Simulation summary

When hexagonal Y-Rh-Sn compound YRhSn [P-62m, no. 189] is calculated with the RPA on formation and cohesion (on PBEsol's orbitals), the cohesive energy by the RPA is 5.15 eV per atom.